Computed values

The step along [1-10] on the (110) surface of Ir (Fm-3m) (unreconstructed, one layer high, from the vicinal (7 7 -1) surface with terraces 13.4 Å wide, mean over the Ir atoms with 7 neighbours within 3.25 Å) was studied in PBEsol, where its outward displacement from the bulk position normal to the vicinal surface equals -0.15 Å, its average relative bond-length change Δd/d_bulk equals -2.5 % and its centre of gravity of the occupied d states referenced to the Fermi energy equals -2.96 eV.

Within r2SCAN, ZrSi2(100) surface (Cmcm) (C49, lattice axes ordered c < a < b, slab 16.6 Å, 1×1 surface cell relaxed, cleavage plane through a shared atomic layer, 1 Zr and 1 Si per cell exposed on one side versus 1 Zr and 3 Si on the other, side exposing 1 Zr and 3 Si per cell, Si site 0.24 Å beneath the top atom) (remark: r2SCAN probably overstates the clean faces' magnetism) is found to have a vertical shift from the bulk lattice site (positive towards the vacuum) of 0.04 Å, an in-plane shift Δr_∥ from the bulk lattice site of 1.85 Å, a Bader charge of -0.37 e, a nearest-neighbour Si-Si distance of 2.333 Å and a local magnetic moment of 0.00 Bohr magnetons.